Computed values

We ran r²SCAN+D3(BJ) on C10H10O2S2 (C2/c) (under biaxial strain of -1.5% in the (010) plane) and found that its strain energy is 0.529 meV atom⁻¹ and its mean in-plane stress (negative in compression) is -0.577 GPa.